Simulation summary

crystal & theory & electronic density of states near the Fermi level (within about 0.2 eV) [states/eV per atom] & average Fermi velocity [10⁵ m/s] \\
\hline
hexagonal close-packed Ti & HISS & 0.508 & 4.546 \\